Calculated properties

At the HSE06 level, filled skutterudite CeRu4P12 shows a theoretical band gap of 0.33 eV. In the lab, CeRu4P12 (Im-3) shows a band gap of 0.08 eV (filled skutterudite, NMR).
At the r2SCAN level, AgIn3Sn2 [Cmmm] shows a colour CIELAB (L*) of 95, a colour CIELAB (a*) of 0.00, a colour CIELAB (b*) of 0.00 and a colour CIELAB (C*) of 0.00.